monoclinic Al$_5$Ga$_3$Sr$_2$ (space group P2) by PBE+D3(BJ) -> D(E) averaged from about 0.2 eV below to about 0.2 eV above E$_F$ 0.227 states/eV per atom
tetragonal N$_2$TaV (space group P4/mmm) by DFT-PBE -> D(E) averaged from about 0.2 eV below to about 0.2 eV above E$_F$ 0.761 states/eV per atom, average v$_F$ 4.738 10⁵ m/s
tetragonal MoNRu (space group I-4m2) by r2SCAN+SOC -> D(E) averaged from about 0.2 eV below to about 0.2 eV above E$_F$ 0.787 states/eV per atom
V2Re3CoGa2 (space group R3m), on the lattice of V2Mn3CoGa2 by DFT-PBE -> D(E) averaged from about 0.2 eV below to about 0.2 eV above E$_F$ 0.571 states/eV per atom
hexagonal AsBiHf$_3$PRu$_3$ (space group P-6), at 5 gigapascals by RPBE -> D(E) averaged from about 0.2 eV below to about 0.2 eV above E$_F$ 0.439 states/eV per atom
trigonal Se$_4$SnTi (space group P-3m1), +1.5% isotropic strain within the (0001) plane by PBE+rVV10L -> D(E) averaged from about 0.2 eV below to about 0.2 eV above E$_F$ 0.223 states/eV per atom
tetragonal CuGeO$_2$ (space group P4/nmm) by vdW-DF-cx -> D(E) averaged from about 0.2 eV below to about 0.2 eV above E$_F$ 0.337 states/eV per atom
orthorhombic Cu$_2$Ni (space group Immm) by DFT-PBEsol (remark: doubtful) -> D(E) averaged from about 0.2 eV below to about 0.2 eV above E$_F$ 0.567 states/eV per atom
rock-salt VC (space group Fm-3m) by DFT-r2SCAN -> D(E) averaged from about 0.2 eV below to about 0.2 eV above E$_F$ 0.547 states/eV per atom, average v$_F$ 4.822 10⁵ m/s
CuZnO2 (space group P-4m2) by DFT (LDA) -> D(E) averaged from about 0.2 eV below to about 0.2 eV above E$_F$ 0.589 states/eV per atom
B2 nickel monoaluminide by PW91 -> D(E) averaged from about 0.2 eV below to about 0.2 eV above E$_F$ 0.423 states/eV per atom, average v$_F$ 6.952 10⁵ m/s
hexagonal Al$_7$Ni (space group P-6m2) by BLYP -> D(E) averaged from about 0.2 eV below to about 0.2 eV above E$_F$ 0.421 states/eV per atom
orthorhombic AuSb$_4$ (space group Ccce) by LDA (VWN) (remark: doubtful) -> D(E) averaged from about 0.2 eV below to about 0.2 eV above E$_F$ 0.435 states/eV per atom
orthorhombic Cr$_3$Fe$_3$Ga$_2$ (space group Amm2), at the lattice parameters of Cr$_3$Fe$_3$Sn$_2$ by DFT-PBEsol -> D(E) averaged from about 0.2 eV below to about 0.2 eV above E$_F$ 0.833 states/eV per atom, spin polarization P close to the Fermi level 14.82 %, largest on-site spin moment 2.176 μ_B
K2PbClF6 (space group Fm-3m), at 1 GPa by DFT-r2SCAN -> D(E) averaged from about 0.2 eV below to about 0.2 eV above E$_F$ 0.810 states/eV per atom
orthorhombic Ag$_4$Bi (space group Ccce), at 1 gigapascals by r2SCAN+rVV10 -> D(E) averaged from about 0.2 eV below to about 0.2 eV above E$_F$ 0.299 states/eV per atom
orthorhombic CaSe$_6$Sn$_2$Sr (space group Imm2) by vdW-DF -> D(E) averaged from about 0.2 eV below to about 0.2 eV above E$_F$ 0.158 states/eV per atom
tetragonal CIn$_2$KSb (space group P4mm) by r2SCAN+D3(BJ) (remark: doubtful) -> D(E) averaged from about 0.2 eV below to about 0.2 eV above E$_F$ 0.269 states/eV per atom
cubic CoTi (space group Pm-3m), at the lattice parameters of CoFe by LAK -> D(E) averaged from about 0.2 eV below to about 0.2 eV above E$_F$ 0.553 states/eV per atom, average v$_F$ 4.558 10⁵ m/s, spin polarization P close to the Fermi level 69.78 %, largest on-site spin moment 1.371 μ_B
monoclinic PbS$_2$Se$_2$W (space group P2/m) by rev-vdW-DF2 (remark: doubtful) -> D(E) averaged from about 0.2 eV below to about 0.2 eV above E$_F$ 0.323 states/eV per atom
PtAgCu2 (space group R-3m), on the lattice of NiAgCu2 by DFT-PBE -> D(E) averaged from about 0.2 eV below to about 0.2 eV above E$_F$ 0.300 states/eV per atom, average v$_F$ 9.693 10⁵ m/s
trigonal MoN$_2$Zr (space group P-3m1) by DFT-PBEsol -> D(E) averaged from about 0.2 eV below to about 0.2 eV above E$_F$ 0.356 states/eV per atom
TaMo5 (space group P2/m) by DFT-PBE -> D(E) averaged from about 0.2 eV below to about 0.2 eV above E$_F$ 0.506 states/eV per atom
trigonal C$_2$HfMo$_2$Si (space group P3m1) by DFT-PBE -> D(E) averaged from about 0.2 eV below to about 0.2 eV above E$_F$ 0.779 states/eV per atom
YRu2P2 (space group I4/mmm), +2% uniaxial strain along [001] by LDA (VWN) -> D(E) averaged from about 0.2 eV below to about 0.2 eV above E$_F$ 0.378 states/eV per atom
orthorhombic Co$_2$MnNi$_4$Pt (space group Pmm2), at the lattice parameters of MnFeCo$_2$Ni$_4$ by DFT-PBEsol -> D(E) averaged from about 0.2 eV below to about 0.2 eV above E$_F$ 1.519 states/eV per atom, spin polarization P close to the Fermi level -1.54 %, largest on-site spin moment 2.146 μ_B
orthorhombic AsClCuIn (space group I2$_1$2$_1$2$_1$), +3.6% biaxial (001) strain at constant perpendicular cell length by DFT-PBEsol (remark: doubtful) -> D(E) averaged from about 0.2 eV below to about 0.2 eV above E$_F$ 0.020 states/eV per atom
MoReS$_4$, ultrathin sheet, under an in-plane biaxial strain of -1.5% by DFT-PBE -> D(E) averaged from about 0.2 eV below to about 0.2 eV above E$_F$ 0.505 states/eV per atom, elastic strain energy 4.512 meV per atom, mean in-plane stress (σ$_{xx}$ + σ$_{yy}$)/2 (negative in compression) -1.699 N/m
HfTiNb2Si4 (space group Pmmm) by r2SCAN+rVV10 -> D(E) averaged from about 0.2 eV below to about 0.2 eV above E$_F$ 0.473 states/eV per atom
trigonal Ag$_2$CuIn (space group P3m1) by DFT-PBE -> D(E) averaged from about 0.2 eV below to about 0.2 eV above E$_F$ 0.294 states/eV per atom, average v$_F$ 10.34 10⁵ m/s
orthorhombic FeNi$_2$Pt (space group Pmmm), +0.8% isotropic strain within the (001) plane by DFT-PBEsol -> D(E) averaged from about 0.2 eV below to about 0.2 eV above E$_F$ 1.123 states/eV per atom, average v$_F$ 2.560 10⁵ m/s, spin polarization P close to the Fermi level -57.06 %, largest on-site spin moment 2.834 μ_B, elastic strain energy 1.713 meV per atom, mean in-plane stress (negative in compression) 2.730 GPa
hexagonal GeTi (space group P6$_3$/mmc), wurtzite-type initial configuration by DFT-r2SCAN -> D(E) averaged from about 0.2 eV below to about 0.2 eV above E$_F$ 0.264 states/eV per atom, average v$_F$ 3.075 10⁵ m/s, relative total energy (P63/mmc phase taken as zero) 1.68 meV per atom